Calculated properties

Compound, System, Functional, Remark, ΔE vs. the polar structure [meV per 4-atom cell]
monolayer of SnS-type PbGeSe2 whose upper sublayer holds Ge and Se and whose lower sublayer holds Pb and Se, "in a form that is relaxed from a start with the two planes slid opposite ways, and the metals close together between the chalcogens, on the polar form's lattice", r²SCAN+rVV10, not checked against measurements, 242.65